Computed values

crystal & symmetry & system & theory & net Bader charge on C in the ground state [e] \\
\hline
4H-SiC & P63mc & C on Si's site next to C on Si's site, 4H polytype, charge +2, on the Si site with 4 C at 1.88 to 1.89 Å, atom: C with 4 C at 1.49 to 1.85 Å, part of the defect & r2SCAN meta-GGA & 0.06 \\